When 1L Ga₂S₂Se (α-In₂Se₃ prototype, bottom→top S-Ga-S-Ga-Se) (the polar form is the one with its fourfold metal below, uniform polarization reversal at fixed lattice, starting with the fourfold metal below and sixfold above, s is the path length over all atoms) is calculated with r²SCAN+rVV10 (remark: not checked against measurements), the Δz of the middle anion above the metals' average at s = 2.36 Å is -0.06 Å, the Δz of the middle anion above the metals' average at s = 2.75 Å is -0.12 Å, the Δz of the middle anion above the metals' average at s = 3.06 Å is -0.19 Å, the Δz of the middle anion above the metals' average at s = 3.33 Å is -0.24 Å, the Δz of the middle anion above the metals' average at s = 3.65 Å is -0.29 Å and the Δz of the middle anion above the metals' average at s = 3.96 Å is -0.32 Å.